DFT results

Task: estimate the CCSD(T)//ωB97X-D3(BJ) result for the gas-phase DEA reaction RuBr2 + e⁻ → RuBr + Br⁻ (remark: not checked against measurements).
Answer: thermochemical threshold energy at 0 K 0.14 eV

Task: estimate the HSE06 + Boltzmann transport with a constant mean free path result for PbPt2O4 (P-1) (r2SCAN structure, axes a < b < c) (remark: not checked against measurements).
Answer: transverse orbital magnetoresistance Δρ/ρ (averaged over three axes, with field times mean free path at 100 T nm) 1.8 %, transverse orbital magnetoresistance Δρ/ρ (averaged over three axes, with field times mean free path at 1000 T nm) 41 %, longitudinal orbital magnetoresistance Δρ/ρ (averaged over three axes, with field times mean free path at 100 T nm) 0.83 % and longitudinal orbital magnetoresistance Δρ/ρ (averaged over three axes, with field times mean free path at 1000 T nm) 19 %

Task: estimate the HSE06+rVV10 on r2SCAN+rVV10 geometries result for a single Hf adatom on suspended graphene with a tetravacancy made by removing one C atom and its three neighbours, each of its 6 edge atoms terminated by one H (remark: the same calculation in r2SCAN+rVV10 missed its lab check; a lower state that displaces an atom of the sheet isn't counted).
Answer: binding energy (at its deepest site, against the free atom, positive if bound) 3.38 eV and energy relative to an adatom on the pristine sheet (at its deepest site) -1.75 eV

Task: estimate the HSE06 on r2SCAN+rVV10 geometries result for La/Nb co-substituted Pca2₁ HfO2 (La on 6.25% of cation sites, Nb on 6.25% of cation sites) ((001) film at -2% biaxial strain, one quasi-random Hf28La2Nb2O64 cell) (remark: not checked against measurements).
Answer: theoretical band gap (counting any defect levels) 4.60 eV

Task: estimate the optB88-vdW//r2SCAN+rVV10 result for tetrakis(dimethylamido)hafnium adsorbed on a full inhibitor layer of tris(dimethylamino)(methyl)silane (bound by SiMe(NMe2)3 + H* → SiC5H15N2* + C2H7N; 1.4 per nm²) on a-SiO2 with an OH site density of 4.1 sites/nm² (1.45 nm² cell) (remark: not checked against measurements; one patch of a glass that a learned potential made; the slab has a lower form).
Answer: molecular adsorption energy (negative if bound) -1.23 eV

Q: What does TASK give for interstitial H in the near-interface region of the Al2O3/GaN(0001) system (4.6 Å into the amorphous Al2O3 from interface 2, the N face, (000-1), of GaN against Al2O3, bonded to 1 O at charge +1, bonded to 1 Al at charge -1) (remark: one site in one model; its depth differs with its charge; the same calculation in HSE06 missed its lab check)?
A: The effective correlation energy U (charge 0) is -3.72 eV.

Task: estimate the HSE result for the V_In–Si_Ga center in InGaZnO4 (IGZO) (P2/m) (with its cations ordered, in its lowest form at each charge) (remark: not checked against measurements).
Answer: transition level above valence band (-1/-2) 1.26 eV, pressure coefficient of the transition level's height above the valence band (-1/-2) -6 meV/GPa and pressure coefficient of the transition level's depth below the conduction band (-1/-2) 29 meV/GPa

Q: What does r2SCAN on HSE06 geometries give for C on Al's site next to a vacancy of Al in alpha-Al2O3 (R-3c) (charge +3, spin 5/2, about C1 symmetry, nucleus: O with 4 Al at 1.86 to 2.08 Å, 2.43 Å from the atom with the most spin)?
A: The quadrupole coupling eQVzz/h of ¹⁷O is -1.42 MHz and the net spin on the atom (in its Voronoi cell) is 0.182 electrons.

Q: What does r2SCAN+rVV10//rev-vdW-DF2 give for SiI3* → SiI2* + I* on the Si-terminated C54-TiSi2(111) surface (remark: not checked against measurements)?
A: The reaction energy (each species adsorbed separately) is -0.24 eV.

Q: What does HSE06 on r2SCAN+rVV10 geometries give for In/Ta co-doped tetragonal Hf0.5Zr0.5O2 (P42/nmc) with 3.12% In and 3.12% Ta on the cation sites (stress-free, one quasi-random Hf15Zr15InTaO64 cell) (remark: the same calculation in r2SCAN+rVV10 missed its lab check)?
A: The energy relative to the polar Pca21 phase is 53.4 meV per formula unit.

Task: estimate the scalar-relativistic r2SCAN result for a pair of neutral Zn and Tl atoms in vacuum (lowest electronic state found, the interaction energy over the bare nuclei's repulsion) (remark: not checked against measurements; lacks spin-orbit coupling, which matters here).
Answer: screening function (1.8 Å apart) 0.000305, screening function (2 Å apart) 0.000127, screening function (2.2 Å apart) 3.79e-05, screening function (2.4 Å apart) -5.49e-06 and screening function (2.6 Å apart) -2.46e-05

Q: What does transition-state theory on r2SCAN+rVV10 give for the reaction HfCp(NMe2)3 → C11H22HfN3* + H* (by C-H scission; HfCp(NMe2)3 = (cyclopentadienyl)tris(dimethylamido)hafnium) at a full inhibitor layer of 3-hexyne (bound by hexyne → C6H9* + ½ H2; 3.4 per nm²) on clean (110) surface of tungsten (1.48 nm² cell, gas at 10 Pa) (remark: not checked against measurements; a product has no bond to the surface, and might desorb; with estimated vibrations)?
A: The log10 of the reverse rate constant in s⁻¹ (250 °C) is -1.9.

Task: estimate the r²SCAN result for V_O close to the interface in SiO2/Si(001) model 2 (1.4 Å into the Si from interface 1, total charge +1, reaction: Si-H-Si → Si-Si + H on a nearby anion) (remark: one path at one site in one model; not checked against measurements).
Answer: forward barrier 1.69 eV, reverse barrier 1.03 eV and reaction energy (final less initial state) 0.66 eV

Q: What does r2SCAN+rVV10 give for a freestanding (112)-oriented tetragonal HfO2 (P42/nmc) thin film with a thickness of 8 cation layers (indexed on a 3.6 × 3.6 × 5.2 Å cell, with 2 H2O taken up on each face per 36 Å² cell) (remark: not checked against measurements; it may have no barrier to the lower form; only metastable)?
A: The spacing between cation layers 1 and 2 (counted from the surface, mean of both faces) is 1.667 Å, the spacing between cation layers 2 and 3 (counted from the surface, mean of both faces) is 1.865 Å, the spacing between cation layers 3 and 4 (counted from the surface, mean of both faces) is 1.799 Å and the spacing between cation layers 4 and 5 (counted from the surface, mean of both faces) is 1.805 Å.

Q: What does HSE06+rVV10 on r2SCAN+rVV10 geometries give for a single Li adatom on suspended single-layer 1H-MoS2 containing one S vacancy in its upper face, at 4% biaxial tension (where it lands from above, in a periodic sheet of 80 atoms)?
A: The highest filled level relative to the vacuum (on the atom's side) is -5.87 eV and the lowest empty level relative to the vacuum (on the atom's side) is -4.71 eV.

Task: estimate the PBEsol on r2SCAN+rVV10 geometries result for yttrium replacing hafnium paired with a vacancy of oxygen at the 180-degree domain wall on (100) in polar orthorhombic (Pca21) Hf0.5Zr0.5O2 (with the tetragonal pattern kept and the polar layers in register, cations ordered in planes that alternate along c, charge +1, defect at (0, 0, 0) and (0.25, -0.25, 0.25) of the non-polar parent's cell, 3-fold O site, one defect per 51 Å² of wall) (remark: not checked against measurements; the defect changes its form as the wall passes; a layer can be half reversed, so the wall's places are only nominal; the wall slides freely from some places; the fixed cell favours places midway through a step; the wall is held partway through a step, so it depends on the defects' spacing; uncorrected for its images' field, which can attract the wall).
Answer: binding energy to the wall (positive if they attract) 0.543 eV